{"compound": "Ge at the Σ5 (001) twist grain boundary in bcc Mo", "system": "one solute atom per 0.99 nm²", "method": "PBEsol", "remark": "only its sign in r2SCAN was checked against measurements", "change in ideal work of separation per segregant atom, Rice-Wang thermodynamic model, segregant at its most favourable site on either fracture surface (negative if embrittling) [eV]": -1.56}
{"compound": "fcc Cu Σ13 (510)[001] symmetric tilt grain boundary containing Cl", "system": "area per solute atom of 0.98 nm²", "method": "r²SCAN", "remark": "only its sign was checked against measurements", "change in ideal work of separation per segregant atom, Rice-Wang thermodynamic model, segregant at its most favourable site on either fracture surface (negative if embrittling) [eV]": -2.83, "change in ideal work of separation per area, solute in its most stable free-surface site on either side [J/m^2]": -0.46}